Calculated properties

We ran transition-state theory on HSE06-D3(BJ)//r²SCAN+rVV10 on the etch step (*Ge)GeF3 + HCl(g) → *GeH + GeClF3(g) (HCl breaking the last Ge-Ge back bond; once the site has reacted with 2 HF) on (111) surface of germanium with every outermost atom terminated by a single hydrogen atom (in-plane cell area of 1.25 nm²) (remark: r2SCAN+rVV10 missed its lab check on barriers; its electronic state is in doubt) and found that its common logarithm of the rate in s⁻¹ per empty site for crossing the barrier from the gas at 1 Torr and 25 °C is -26.7, its common logarithm of the rate in s⁻¹ per empty site for crossing the barrier from the gas at 1 Torr and 250 °C is -13.9, its common logarithm of the rate in s⁻¹ per empty site for crossing the barrier from the gas at 1 Torr and 600 °C is -6.9, its log₁₀[k(25 °C)/s⁻¹] for reaction from the adsorbed complex is -22.4, its log₁₀[k(250 °C)/s⁻¹] for reaction from the adsorbed complex is -7.5 and its log₁₀[k(600 °C)/s⁻¹] for reaction from the adsorbed complex is 0.5.
When a substitutional lanthanum impurity in diamond (C) (neutral charge state, 1 unpaired electron, defect concentration 1 × 10²⁰ cm⁻³) is calculated with PBEsol (partly with r²SCAN force constants) + T-matrix and Boltzmann transport (remark: the same calculation in r2SCAN missed its lab check; leaves out scattering by the defect's spin or reorientation; rough, as its electronic state depends on the k-points; the force constants are rough; sensitive to a small gap between the defect's levels), the thermal conductivity (lattice part, 200 K) is 467 W/(m·K), the thermal conductivity (lattice part, 400 K) is 352 W/(m·K) and the thermal conductivity (lattice part, 600 K) is 327 W/(m·K).
We ran rev-vdW-DF2 on the band of the bend of OH bonded to Si (mixed with the Si-O stretch of OH bonded to Si; motion of the slab's own bonds; 2 modes per cell) at the reacting site before the step O-H* + SiPh(OMe)3 → O-SiPh(OMe)2* + MeOH on α-cristobalite SiO2(101) with 4.9 single silanols per nm² (1.6 nm² cell) (remark: such values missed their lab check in r2SCAN+rVV10) and found that its intensity-weighted ⟨ν̃_harm⟩ is 977 cm-1.
When a substitutional osmium impurity at the zirconium site in monoclinic ZrO2 (P2_1/c) (charge -1, spin 1/2, about C1 symmetry, nucleus: Zr with 7 O at 2.04 to 2.29 Å, 3.34 Å from the atom with the most spin) is calculated with DD-PBE0 on HSE06 geometries (remark: not checked against measurements), the ⁹¹Zr nuclear quadrupole coupling constant (NQCC) is -25.9 MHz.
When gaseous Cu(CH3N(CH3)CH2CH(CH2)O)(dmap) (dmap: 1-dimethylamino-2-propoxide) is calculated with r²SCAN-D4//ωB97X-D3(BJ) (remark: a species has a lower, rearranged form), the singlet–triplet energy difference (triplet minus singlet) is 42.9 kJ mol⁻¹.
We ran r²SCAN + T-matrix and Boltzmann transport on a substitutional tin impurity at the indium site in rhombohedral ZnInGaO4 (R3m) (ordered model, q = +1, n_def = 1×10²⁰ cm⁻³, without phonon-carrier scattering) (remark: this method missed its lab check on dopants that give free carriers; the defect's scattering is probably a little low; the real, disordered material conducts heat much less well) and found that its lattice thermal conductivity along the c axis at 300 K is 16.9 W/(m·K).
We ran HSE06 on r²SCAN+rVV10 geometries on Sc-doped polar orthorhombic HfO2 (Pca2₁) with Sc on 12.5% of cation sites and charge-compensating vacancies on 3.12% of O sites ((111) epitaxial film, biaxial strain of 0%, alloy modelled by one Hf28Sc4O62 SQS, spatially uniform switching where the spacer layers turn polar and the polar layers turn into spacers) (remark: not checked against measurements; the band's highest image may be no saddle) and found that its polarization reversal barrier is 56.0 meV per formula unit.
When the NH3-promoted aqueous hydrolysis of the Si-Si bond of SiH(SiH3)F-SiH3 (Si cluster model) (extra explicit waters: 3, etchant: 1 M, mechanism: associative) is calculated with ωB97M-V/C-PCM//B3LYP-D4 (remark: this method missed its lab check), the ΔG(separated reactants → reactant complex) at 25 °C is 22.4 kJ mol⁻¹, the relative Gibbs energy of TS1 (Si-O bond forming and H transfer, 25 °C, separated reactants taken as zero) is 27.1 kJ mol⁻¹, the free energy of the adduct intermediate relative to the isolated reactants at 25 °C is 20.0 kJ mol⁻¹, the G_rel(TS2) for Si-Si scission and H transfer (T = 25 °C, isolated reactants = 0) is 50.9 kJ mol⁻¹ and the Gibbs free energy change from the separated reactants to the product complex at 25 °C is -82.8 kJ mol⁻¹.
When an O atom (bonded to 1 In and 2 Zn; 3.85 Å from the defect) at an O vacancy (charge 0; the missing O was bonded to 3 In and 1 Zn; nearest metals Zn at 1.5 Å, In at 2.1 Å, In at 2.1 Å, In at 2.6 Å and In at 3.5 Å) in a-In–Ga–Zn–O with cation ratio In:Ga:Zn = 2:1:1 is calculated with r2SCAN meta-GGA (remark: such values missed their lab check; a learned potential made the glass; it may ionize in a larger cell), the NQCC C_Q for ¹⁷O is 3.10 MHz and the EFG tensor asymmetry is 0.64.
When near-interface H interstitial in the o-HfO2(100)/a-SiO2 stack (6.4 Å into the amorphous SiO2 from interface 1, bonded to 1 O at charge +1, bonded to 1 Si at charge -1, Fermi level at the VBM of orthorhombic HfO2, against H2 molecules) is calculated with HSE06 hybrid DFT (remark: one site in one model; its depth differs with its charge; not checked against measurements), the formation energy of the defect with charge q = -1 is 6.02 eV.
When the reaction CH3CCH* → CH2CCH* + H* on Si/Ti-terminated C54-TiSi2(131) (axes a < b < c) is calculated with rev-vdW-DF2 (remark: this method missed its lab check), the activation energy from the adsorbed reactant is 0.72 eV and the transition-state energy relative to the gas-phase reactant is -2.07 eV.
We ran r²SCAN + T-matrix on a substitutional nickel impurity at the boron site in cubic BN (F-43m) (uncharged, 3 unpaired e⁻) (remark: not checked against measurements; leaves out scattering by the defect's spin or reorientation) and found that its lowest frequency of resonant phonon scattering, identified from phase shifts, sharp or broad is 7.4 THz.
We ran DLPNO-CCSD(T)/CBS//B3LYP-D4 plus ωB97M-V/SMD solvation on the aqueous cleavage of the Si-Si bond of SiH(OSiH3)(SiH3)-SiH3 (a cluster model of silicon's native oxide) by acid hydrolysis with H3O⁺ (3 further explicit waters, etchant at 1 mol/L, an alternative to the lowest path found, associative path) (remark: this method missed its lab check; probably too high, as the hydronium must stay beside the bond) and found that its maximum Gibbs energy rise from the reactants or any minimum to a later transition state at 25 °C is 187.1 kJ mol⁻¹.
We ran DD-PBE0 on HSE06 geometries on a substitutional chromium impurity at the lanthanum site in hexagonal La2O3 (charge +1, spin 1, about C3v symmetry, nucleus: La with 7 O at 2.33 to 2.69 Å, 3.38 Å from the atom with the most spin, mean of 3 alike) (remark: hardly checked against measurements for such a metal; the isotropic part lacks core polarization) and found that its A_iso(¹³⁹La) is 19.8 MHz and its anisotropic HF constant b of ¹³⁹La (defined by A∥ = a + 2b) is 1.37 MHz.
When a substitutional carbon impurity at the oxygen site in alpha-Al2O3 (R-3c) (net spin moment: 1 μB for charge +3, 0 μB for charge +2) is calculated with r²SCAN + one-dimensional multiphonon theory with HSE06 coupling (remark: it has rearranged away from the named sites; the repulsion is overstated; such values missed their lab check badly, and real capture can be far faster), the direct multiphonon hole capture cross-section at 300 K, charge state +2 is 3.9e-21 cm².
We ran harmonic transition-state theory on optB88-vdW//rev-vdW-DF2 on the reaction NiCp(NO)* → Ni(cyclo[CCHCHCHCH])(NO)* + H* on Ni/Si-terminated NiSi(010) (axes b < a < c) (remark: the same calculation in rev-vdW-DF2 missed its lab check on barriers) and found that its log₁₀ of the forward rate constant k_f (s⁻¹) at 200 °C is -1.1, its log₁₀ of the forward rate constant k_f (s⁻¹) at 300 °C is 1.3, its log₁₀ of the forward rate constant k_f (s⁻¹) at 400 °C is 3.0 and its log10 of the reactive sticking probability at 300 °C is 0.0.
We ran r²SCAN ΔSCF on HSE06 geometries on an O atom (bonded to 4 Al at 1.87 to 2.20 Å; 4.7 Å from the defect's centre; 4.0 Å into the amorphous Al2O3 from the interface at the C face (000-1) of 4H-SiC) at an O vacancy (charge +2; 1.8 Å into the amorphous Al2O3 from the interface at the C face (000-1) of 4H-SiC) in a stack of Al2O3-covered 4H-SiC(0001) (remark: atoms' shifts narrowly missed their lab check; one small model of the interface; includes a wider rearrangement of the stack; atoms move off their sites) and found that its E_B − ⟨E_B⟩ for O 1s (average taken inside the amorphous Al2O3 without the defect) is 1.72 eV.
We ran r2SCAN meta-GGA on an extra Ir atom in amorphous Zn2SiO4 (charge 0, mean over cells' lowest sites) (remark: not checked against measurements; a learned potential made the glass; charge or spin leaves the guest in some cells) and found that its insertion energy relative to bulk Ir is 3.25 eV and its solution energy relative to an isolated Ir atom is -3.86 eV.
We ran B2GP-PLYP-D3(BJ)//ωB97X-D3(BJ) on the gas-phase dissociative ionization e⁻ + W(CO)5(NMe3) → W(CO)4(NMe3)⁺ (rearranged) + CO + 2 e⁻ (remark: not checked against measurements) and found that its reaction threshold energy from thermochemistry at 0 K is 9.04 eV.
We ran harmonic transition-state theory on r²SCAN+rVV10//rev-vdW-DF2 on the reaction Ru(cod)(CO)3* → Ru(cyclo[CCH2CH2CHCHCH2CH2CH])(CO)3* + H* on Ru(0001) precovered with 1.3 cod per nm² (1.59 nm² cell, cod: 1,5-cyclooctadiene) (remark: the same calculation in rev-vdW-DF2 missed its lab check on clean surfaces' barriers; only an estimate, as no saddle converged; may be too fast, as any rise to the separated fragments isn't counted) and found that its log10 of the unblocked reaction probability per gas-surface encounter at 300 °C (no blocking by the layer) is 0.0.
We ran PBEsol with a finer k-mesh on r²SCAN+rVV10 geometries on a shorted capacitor of polar (Pca21) Hf0.5Zr0.5O2 (001) on Ti-ended TiN(111) and under Ta-ended TaN(111) (8 cation planes thick, ordered alloy, rock-salt TiN and rock-salt TaN strained to fit the film, abrupt single-domain model, polarization counted from cubic fluorite, at the bottom electrode) (remark: the same calculation in r2SCAN+rVV10 missed its lab check; an electrode reconstructed; includes any change in the interface's bonding) and found that its change in electron barrier height on polarisation reversal (pointing away from the electrode minus towards it) is 0.56 eV.
We ran PBEsol on r²SCAN+rVV10 geometries on an unsupported 6-cation-layer ZrO2 (111) slab cleaved from the monoclinic P21/c phase (bare surfaces, 1 Ge at Zr sites per 49 Å² cell, dopants in the cation layer just below the surface) (remark: the same calculation in r2SCAN+rVV10 missed its lab check) and found that its segregation energy of Ge from the film's middle, negative if favorable is -0.374 eV per Ge.
When an N atom (bonded to 3 Si at 1.79 to 1.82 Å; 2.3 Å from the defect's centre; 4.8 Å into the amorphous Si3N4 from the interface at the Ga face (0001) of GaN) at an N vacancy (charge +1; 3.7 Å into the amorphous Si3N4 from the interface at the Ga face (0001) of GaN) in a stack of Si3N4 on the polar faces of GaN is calculated with HSE06 hybrid DFT (remark: one small model of the interface; includes a wider rearrangement of the stack; a lower structure may be missing), the ground-state IAO charge of N is -1.05 e.
When an O atom (neighbours Zn at 1.97 Å (which has 4 O), Zn at 1.98 Å (5 O), Zn at 2.07 Å (4 O), In at 2.16 Å (5 O); 2.86 Å from the defect) at an O vacancy (charge +2; the missing O was bonded to 2 In and 2 Zn; nearest metals In at 1.8 Å, Zn at 2.2 Å, Zn at 2.5 Å, In at 2.9 Å and Zn at 3.2 Å) in a-InZnO (In:Zn = 1:5) (broadening of 1 eV, energy axis shifted so the ZnO peak matches experiment) is calculated with r²SCAN with half a core hole (remark: such values missed their lab check; a learned potential made the glass), the oxygen K-edge photoabsorption onset (defined by σ reaching 0.25 Mb) is 529.83 eV, the O K-edge XAS intensity-weighted average energy (IWAE, 528–548 eV) is 538.77 eV, the energy position of peak 1 of 5 in the O K-edge X-ray absorption near-edge structure is 530.4 eV, the O K-edge photoabsorption peak location (no. 2 of 5) is 535.6 eV, the E_peak (O K-edge absorption, peak 3 of 5) is 538.1 eV and the photon energy of the 4th of 5 absorption maxima at the oxygen K edge is 542.0 eV.
When the etch step (*N)2(*NH)Ti(NH2) + HF(g) + H2O(g) → (*N)2(*NH)TiF + H2O(g) + NH3(g) (HF replacing NH2, with H2O as the proton's relay; Ti in place of the reacting Si atom) on β-Si3N4(0001) with 6.0 × 10¹⁴ NH2/cm² and 6.0 × 10¹⁴ NH/cm² (in-plane cell area of 1.50 nm²) is calculated with rev-vdW-DF2//r²SCAN+rVV10 (remark: not checked against measurements; a proton is already shared or passed in the adsorbed state), the total adsorption energy of the two co-adsorbed reactants (negative for exothermic adsorption) is -1.72 eV.
When the solution-phase oxidation by HO2⁻ of the Si–Si linkage in SiH(SiH3)2–SiH3 (a cluster mimicking silicon, with water as solvent) (multistep oxidation pathway, [etchant] = 1 M, without additional explicit water) is calculated with r²SCAN-D4/SMD//B3LYP-D4 (remark: this method missed its lab check; the change with temperature is unreliable; with so few waters the barrier may be far off), the log10(k_Eyring/s⁻¹) per bond at 80 °C with 1 mol/L etchant is 8.8.
When 2H-WSe2 (P63/mmc) with Si on 2.08% of the Se sites (6.7×10²⁰ cm⁻³) (bulk layered crystal, periodic array of neutral dopants, at the undoped r2SCAN+rVV10 lattice, no spin-orbit coupling) is calculated with r²SCAN on r²SCAN+rVV10 geometries (remark: not checked against measurements), the height of the conduction valley at 0.25 of the K-to-H distance above the conduction band minimum in the pristine host is 0.255 eV, the Δ(E_valley − E_CBM) on doping for the conduction valley at fraction 0.25 from K toward H is -0.024 eV, the K valley depth below the valence band maximum (undoped host) is 0.225 eV and the variation with doping of the valence-band valley depth at K below the VB maximum is -0.129 eV.
When a carbon interstitial defect in rhombohedral Bi2Se3 (R-3m) is calculated with HSE06 hybrid DFT (remark: this charge state isn't settled), the closest carbon–selenium distance, charge state +4 is 1.84 Å, the closest carbon–selenium distance, charge state +3 is 1.87 Å, the closest carbon–selenium distance, charge state 0 is 1.80 Å and the closest carbon–selenium distance, charge state -2 is 1.90 Å.
We ran r2SCAN meta-GGA on Al on Hf's site next to Ca on Hf's site in monoclinic HfO2 (P21/c) (charge -3) (remark: such values missed their lab check) and found that its ΔE_B(O 1s) w.r.t. perfect bulk (initial-state approx., 1 atom, 4.3 Å from defect center) is -0.97 eV.
When a surface N atom (bonded to 2 H and Si, and to C of the adsorbate; donating an H bond to N; 0.6 Å below the adsorbate-free surface's top heavy atom) beside intact adsorbed acetone on a-Si2N2O whose surface holds 1.7 NH2, 3.4 OH and 3.4 NH per nm² (coverage 0.85 × 10¹⁴ cm⁻²) is calculated with PBEsol ΔSCF on r²SCAN+rVV10 geometries (remark: its lab check passed, but had no case like this; one small patch, and a learned potential made the glass; the surface is metastable, as it has a lower form), the N 1s core-level binding energy (CLBE, from the surface's pre-adsorption vacuum level, aligned to one measured peak) is 404.75 eV and the ΔBE(N 1s) vs. the substrate peak is 2.46 eV.
When In diffusion along the coincidence interface of Rh(111) with Ti-terminated TiN(111) (matched at 16:13 surface cells, rotated by 13.9°, TiN strained by -0.4% and -0.4%) is calculated with r2SCAN meta-GGA (remark: this method missed its lab check; an idealized interface; metastable, as the host can rebuild around the defect), the [-101] diffusion activation energy, migration plus any defect formation is 3.15 eV, the [1-21] diffusion activation energy, migration plus any defect formation is 3.15 eV, the minimum activation energy over directions, referenced to bulk diffusion is -0.28 eV and the activation enthalpy of s·δ·D_gb relative to volume diffusion, lowest-energy direction is -0.54 eV.
When the aqueous cleavage of the Si-O bond of Si(OSiH3)2F-OSiH3 (a cluster model of SiO2) by water (helped by H3PO4) (3 further explicit waters, etchant at 1 mol/L, associative path) is calculated with ωB97M-V/SMD//B3LYP-D4 (remark: this method missed its lab check), the solvation contribution to the Gibbs free energy of activation (implicit solvent, 25 °C) is 23.6 kJ mol⁻¹ and the contribution of the zero-point energy change to the free energy of activation at 25 °C is -0.8 kJ mol⁻¹.